Calculated properties

formula & space group & theory & magnetic moment per atom [μ_B/atom] \\
\hline
RbNa₂AlH₆ & R3m, #160 & DFT-r2SCAN & 0.00 \\
CuTiSe₂ & P3̄m1, #164 & DFT-PBE & 0.14 \\
CaMn2Bi2 & P21/m & DFT-r2SCAN & 0.00 \\
Cs₂SnICl₃ & Aem2, #39 & r2SCAN+rVV10 & 0.00 \\
Li₃NbOCl₅ & P2/m, #10 & r2SCAN+rVV10 & 0.00 \\
NaBeH₃ & R3̄c, #167 & DFT-HSE06 & 0.00 \\
NiZrSe₂ & P3m1, #156 & DFT-r2SCAN & 0.00 \\
BaCu₂ & P6/mmm, #191 & DFT-PBE & 0.00 \\
YbCdPb & P6̄m2, #187 & BEEF-vdW & 0.00 \\
scheelite-type RbTcO₄ & - & DFT-r2SCAN & 0.00 \\
CsRh4P3 & P4/mmm & DFT-r2SCAN & 0.00 \\
Y₃InSb₄O₁₆ & P2/c, #13 & DFT-HSE06 & 0.00 \\